Calculated properties

Formula & Case & Theory & Remark & ¹¹⁵In C_Q magnitude (mean of 11 In sites) [MHz] & Lower end of the range of ¹¹⁵In C_Q magnitudes at 11 indium sites [MHz] & ¹¹⁵In C_Q magnitude (max. of 11 In sites) [MHz] & ¹¹⁵In C_Q magnitude std. dev. (1σ, 11 In sites) [MHz] & Site-averaged magnitude of C_Q for ¹¹⁵In coordinated to 5 O (7 sites) [MHz] & Site-averaged magnitude of C_Q for ¹¹⁵In coordinated to 6 O (4 sites) [MHz] \\
\hline
a-InGaZnO$_{4}$ & metal atom (of those within 4 Å) whose 1s level changes most at interstitial H (charge +1) & DFT (r2SCAN) & such values missed their lab check, which had only other elements; a learned potential made the glass; some sites include a lasting rearrangement of the glass & 252 & 206 & 338 & 37 & 248 & 259 \\